Simulation summary

KTlCdSe2 [C2/m] by r2SCAN+rVV10 → volume 31.2 Å³/atom
ordered MnNi₂Ga₀.₅Al₀.₅ [P4/mmm] by r2SCAN → volume 12.0 Å³/atom